Simulation summary

According to HSE06 hybrid DFT, the neutral point defect V_Zr (site 1 of 3) in C7 Hf2 Zr5 [R-3m] (42-atom supercell, elemental reference states) (remark: doubtful: it includes the strain energy of another functional's geometry) has a formation energy of 10.88 eV. At the r2SCAN meta-GGA level, the point defect W_Mo (next to 4 S and 2 Se) in Mo3 Re1 S4 Se4 [Imm2] (sublattice concentration 1/6) (remark: doubtful: the average over energy may be far from the value at the Fermi level itself, and can even change the other way) shows a density of states within about 0.4 eV of the Fermi level of 0.226 states/eV per atom. According to rVV10, Mn1 Se4 Sn1 [P2/m] has a bulk modulus of 36 GPa. At the DFT-LDA level, a 2D sheet of S2 Sn1 Zn1 [Cm] (1 ML) shows an electron effective mass of 0.32 electron masses.